Computed values

| crystal | space group | theory | formation energy per atom [eV/atom] |
|---|---|---|---|
| In2B3As2Sb3 | Imm2 | HSE06 | 0.3 |
| AlLa2O6Ru | R-3 | MACE-MPA-0 (machine-learned potential) | -2.8 |